## abstraction ScCl3(g) + SiH3(g) → ScCl2(g) + SiH3Cl(g)
CCSD(T)//ωB97X-D3(BJ) results
remark: the same calculation in ωB97M-V missed its lab check on activation energies; the saddle lies below the separated products; its basis overbinds saddles with such heavy atoms, so the barrier is probably too low
298 K activation enthalpy for the doublet channel measured from the separated-reactant asymptote: -8.0 kJ/mol

## the gas-phase reaction SiCl3(OtBu) → SiCl3(OH) + Me2C=CH2
PBE0-D3(BJ) results
remark: not checked against measurements
one-step activation enthalpy at 298 K: 185.4 kJ/mol
Δ‡S (one step, 298 K, 1 bar): 18 J/(mol K)

## homogeneous gas reaction SiBr4 + SiCl2 → SiBr3SiBrCl2 (bond insertion)
PBE0-D3(BJ)//ωB97X-D3(BJ) results
remark: the same calculation in ωB97M-V missed its lab check on activation energies
ΔH‡(298 K) relative to separated reactants on the singlet surface: 18.5 kJ/mol

## gas-phase reaction BiH2Ph → BiH + C6H6
ωB97M-V//PBE0-D3(BJ) results
remark: not checked against measurements; the products need a change of spin
one-step activation enthalpy at 298 K: 125.1 kJ/mol
Gibbs free energy of activation at 298 K and 1 bar (one step): 128 kJ/mol
Gibbs free energy of activation at 500 K and 1 bar (one step): 129 kJ/mol
Gibbs free energy of activation at 700 K and 1 bar (one step): 130 kJ/mol